B-Nb2O5 in C2/c, iron atom occupying a niobium lattice site / r2SCAN (remark: this charge state isn't settled) / Bader charge of the Fe atom in charge state +7 1.91 e / Bader charge of the Fe atom in charge state +6 1.93 e / Bader charge of the Fe atom in charge state +3 1.95 e / Bader charge of the Fe atom in charge state 0 1.98 e / Bader charge of the Fe atom in charge state -2 1.92 e / Bader charge of the Fe atom in charge state -3 1.68 e